{"compound": "YScB2O6", "space_group": "R-3, #148", "system": "biaxial ε_∥ = +3%, (0001) plane", "method": "LDA", "electron effective mass [m0]": 1.34}
{"compound": "ZrTiO4", "space_group": "P4/nbm, #125", "method": "PBE", "electron effective mass [m0]": 3.18}
{"compound": "BiScSTe2", "system": "sheet, +3% biaxial strain in its plane", "method": "PBEsol", "electron effective mass [m0]": 0.14}
{"compound": "MgCdZnO3", "space_group": "Cm, #8", "system": "at p = 12 GPa", "method": "PBEsol", "electron effective mass [m0]": 0.19}
{"compound": "CeOS", "space_group": "F-43m", "method": "PBE", "remark": "doubtful", "electron effective mass [m0]": 3.05}
{"compound": "AgAlSSe", "space_group": "Cc", "method": "SCAN", "electron effective mass [m0]": 0.19}
{"compound": "BaCaOSe", "space_group": "P4/mmm, #123", "system": "at p = 4.5 GPa", "method": "GLLB-SC", "electron effective mass [m0]": 0.41}
{"compound": "MgCdTe2", "space_group": "P3m1", "method": "optB88-vdW", "electron effective mass [m0]": 0.11}